[DFT-r2SCAN] N2 V1 Zr1 (#123): calculated band gap = 0.00 eV
[DFT-HSE06] Ir2 Rh1(001) slab (#71), t_film = 12.1 Å: calculated band gap = 0.00 eV